DFT results

Calculations on Mg₂RhNiSb₂ (Ibam, #72) with DFT-PBEsol yield an electronic DOS in a window of about ±0.4 eV centered on the Fermi energy of 0.566 states/eV per atom, a polycrystalline shear modulus in the Voigt-Reuss-Hill approximation of 30.86 GPa, a Young's modulus (Voigt–Reuss–Hill average) of 82.56 GPa, a Poisson's ratio (Voigt–Reuss–Hill average) of 0.338, a longitudinal sound velocity vl (polycrystalline) of 4.322 km s⁻¹ and a speed of sound (shear waves, polycrystal) of 2.140 km s⁻¹.